Simulation summary

formula  space group  system  functional  remark  result
HfSTe  P21/m  neutral Cu interstitial, 24-atom supercell  r²SCAN+D3(BJ)  -  largest shift of a host atom 0.108 Å
Zr3CuAl3Si2  P-62m  (10-10) slab, thickness t = 5.8 Å  HSE06  -  calculated band gap 0.0 eV
IrNi7  Fm-3m  Ru at the Ir position, 1 out of 4  SOGGA  doubtful: it includes the strain energy of another functional's geometry  substitution energy 0.6 eV
Ga4PBi3  P-43m  -  PET-OMat-S (machine-learned potential)  -  bulk modulus 40 GPa